AlCu4 [P2_1/m], (001) slab, 12.7 Å thick layer by DFT-LDA (remark: doubtful: it includes the strain energy of another functional's geometry) -> surface formation energy 2.15 J m⁻²
Ni15Sn4Sb [P4/mmm], Zn substituting for Ni (site 5 of 6), 6.67% Zn by r2SCAN meta-GGA (remark: doubtful: the average over energy may be far from the value at the Fermi level itself, and can even change the other way) -> electronic DOS in a window of about ±0.4 eV centered on the Fermi energy 0.646 states/eV per atom
In3NP2 [Imm2], (100) slab, 7.9 Å thick layer by DFT-LDA -> ionization energy 5.42 eV
Pt2AuAg8 [C2/m], (001) surface, 6.1 Å film by optB88-vdW (remark: doubtful: it includes the strain energy of another functional's geometry) -> surface formation energy 1.49 J m⁻²